DFT results

| Crystal | Symmetry | Case | Method | Remark | Result |
|---|---|---|---|---|---|
| CHNC adsorbate on the Al/Ru-terminated RuAl(110) facet | - | - | RPBE//rev-vdW-DF2 | the same calculation in rev-vdW-DF2 missed its lab check | formation energy relative to CH$_{4}$(g), NH$_{3}$(g) and H$_{2}$(g) 4.15 eV |
| α-Al2O3 | R-3c | interstitial Pt, charge -1, spin 1/2, about C1 symmetry, nucleus: O with 3 Al at 1.81 to 1.99 Å and 1 Pt at 2.15 Å, 2.15 Å from the atom with the most spin | r2SCAN on HSE06 geometries | this charge is never the stable one; in a test radical the isotropic part was over 25% off the all-electron value | ¹⁷O A$_{iso}$ -116 MHz; axial component of the ¹⁷O hyperfine tensor, (A∥ − A$_{iso}$)/2 -25.7 MHz |